First-principles data

- cubic PbS(100)/cubic SrZrO3(100) interface: r2SCAN+rVV10 interfacial work of separation 1.25 J/m^2, shortest interatomic distance across the interface 2.71 Å, interface dipole Δ 0.580 eV
- tetragonal BaZrN2(001) on a cubic GaAs(110) substrate, fit 2: r2SCAN+rVV10 with HSE06 band edges Ev(BaZrN2) - Ev(GaAs) 0.792 eV, Ec(BaZrN2) - Ec(GaAs) 1.47 eV
- Pmc21 ScAlN2(010) [wurtzite (10-10)] on Fm-3m PbSe(100): r2SCAN+rVV10 with HSE06 band edges Ev(ScAlN2) - Ev(PbSe) -1.26 eV, Ec(ScAlN2) - Ec(PbSe) 2.64 eV
- tetragonal ZnIn2Se4(100) on a cubic Si(100) substrate: r2SCAN+rVV10 with HSE06 band edges Ev(ZnIn2Se4) - Ev(Si) -0.740 eV, Ec(ZnIn2Se4) - Ec(Si) -0.0398 eV
- W(110) on a ZrO2(110) (polar orthorhombic hafnia structure) substrate: r2SCAN+rVV10 interfacial separation 1.97 Å
- interface between Ir and CdSe(0001): r2SCAN with HSE06 band edges (remark: this method failed a lab check: a barrier's change between two contacts on one III–V crystal; this method failed a lab check: a barrier's change between two nitrides or other such compounds on Si or Ge) n-type Schottky barrier height 0.111 eV, p-type Schottky barrier height 1.30 eV
- Pnma BaI2(001) on I-42d CuGaSe2(101): r2SCAN+rVV10 with HSE06 band edges Ev(BaI2) - Ev(CuGaSe2) -1.14 eV, Ec(BaI2) - Ec(CuGaSe2) 1.39 eV
- trigonal AlAsO4(0001)/orthorhombic LaBO3(100) interface: r2SCAN+rVV10 interfacial work of separation 1.67 J/m^2, shortest interatomic distance across the interface 1.78 Å, interface dipole Δ 0.981 eV
- Ag(001) on a LaAlO3(10−14) (rhombohedral perovskite type) substrate: r2SCAN+rVV10 with HSE06 band edges n-type Schottky barrier height 1.51 eV
- CuZn(110) on a VN(001) (rock salt type) substrate: r2SCAN+rVV10 interfacial work of separation 1.55 J/m^2, work of adhesion (lesser of the work of separation and twice the metal surface energy) 1.55 J/m^2, Young contact angle θY 92.3 deg, interfacial separation 2.24 Å
- interface of InAs0.5P0.5 with In0.4375Al0.0625Ga0.5As on a (001) InP substrate: HSE06 + SOC Ec(In0.4375Al0.0625Ga0.5As) - Ec(InAs0.5P0.5) 0.0304 eV, Ev(InAs0.5P0.5) - Ev(In0.4375Al0.0625Ga0.5As) -0.114 eV, calculated energy gap of InAs0.5P0.5 0.834 eV, calculated energy gap of In0.4375Al0.0625Ga0.5As 0.751 eV
- hexagonal Ta4AlC3(0001)/cubic Au(110) interface, fit 4: r2SCAN+rVV10 interfacial work of separation 3.91 J/m^2, shortest interatomic distance across the interface 2.72 Å, Φ(Ta4AlC3) − Φ(Au) -0.167 eV